First-principles data

| Compound | Symmetry | System | Theory | Remark | Result |
|---|---|---|---|---|---|
| BaLi4Sb2 | R-3m | +6.75% shear strain between [0001] and [11-20] | DFT-r2SCAN | - | median energy of the optical transitions 3.687 eV; energy relative to the unstrained cell 6.782 meV/atom; shear stress 1.266 GPa |
| AgGaSeSO₈ | Cm | - | DFT-HSE06 | - | median energy of the optical transitions 12.25 eV |
| HfSi3C4 | Amm2 | Imm2 order with 42% unlike pairs | M06-HF | - | median energy of the optical transitions 11.71 eV |
| PbSnO3 | R3c | - | DFT-PBEsol | - | median energy of the optical transitions 6.142 eV |
| Pb₃GeS₂Se₂ | Cmmm | - | rSCAN | - | median energy of the optical transitions 2.731 eV |
| RbBaP | F-43m | on the lattice of KBaP | WC | - | median energy of the optical transitions 3.335 eV |
| Lu₂ScAuO₆ | P1̄ | - | DFT-r2SCAN | doubtful: two programs disagree under PBEsol | median energy of the optical transitions 7.797 eV |
| Cu2HgSiSe4 | Pmn21 | - | DFT-PBEsol | - | median energy of the optical transitions 3.245 eV |